Calculations on ZnTiO₃ (101̄4)/BaSnO₃ (110) with r2SCAN+rVV10 yield a work of separation of 1.78 J/m^2, a shortest nearest-neighbour distance across the interface of 1.81 angstrom and an interface dipole potential step ΔV of 0.425 eV. Calculations on V₃Sb (110)/As₂Se₃ (010) with r2SCAN+rVV10 (remark: this method failed a lab check: work of separation) yield a work of separation of 4.28 J/m^2. Calculations on YSe (100)/Ti₂GaN (0001) with r2SCAN+rVV10 yield a work of separation of 2.18 J/m^2, a shortest nearest-neighbour distance across the interface of 2.63 angstrom and a V_CPD of -2.10 eV. With r2SCAN+rVV10, we obtain for Fm-3m TiC(100) on P42/mnm GeO2(100) (remark: this method failed a lab check: work of separation) a work of separation of 0.529 J/m^2.